Computed values

LAK on r2SCAN geometries predicts that an O atom (bonded to 2 In and 2 Ga; to 2 In and 1 Ga without the defect; 2.96 Å from the defect) at interstitial H (charge -1; as a hydroxyl; nearest metals Ga at 2.3 Å, Ga at 2.5 Å, In at 2.7 Å, Ga at 2.9 Å and In at 3.1 Å) in amorphous In-Ga mixed oxide with a molar In-to-Ga ratio of 1:2 (remark: such values missed their lab check; a learned potential made the glass; metals trap two of the electrons, and in HSE06 such forms are almost never as stable as charge +1) has a quadrupole coupling C_Q of ¹⁷O of 3.16 MHz.

ωB97X-D3(BJ) gives gaseous Mn(O2CH)⁻ (sextet, anion of: (formato)manganese) a shortest Mn-O distance (center to ligand) of 2.411 Å, a longest Mn-O distance (center to ligand) of 2.433 Å and a O-Mn-O angle of 55 degrees.